| crystal | system | method | remark | result |
|---|---|---|---|---|
| α-cristobalite SiO2(101) with an F coverage of 4.9 nm⁻² | ligand transfer F* + AlH(CH3)2 → H* + AlF(CH3)2, which hands H to a top Si atom (originally bonded to 3 O and 1 F), 1.63 nm² cell | HSE06-D3(BJ)//r2SCAN+rVV10 | not checked against measurements | E_ads before reaction (negative = bound) -0.55 eV; overall reaction energy, separated reactants to separated products -0.51 eV; reaction energy from the separated reactants to the adsorbed products, before desorption -1.04 eV; energy of the desorbed gaseous product relative to its adsorbed state 0.53 eV |
| bare Si(100), with buckled dimers (p(2×2)) | C atom (bonded to 2 H, N and C; C-N 1.50 Å, C-C 1.52 Å; one of 2 alike) of intact adsorbed Hf(NEtMe)4, coverage 0.42 per nm² | PBEsol ΔSCF on r2SCAN+rVV10 geometries | its lab check passed, but had no case like this | C 1s BE (vs. E_vac of the adsorbate-free surface, one-point calibration to experiment) 290.81 eV |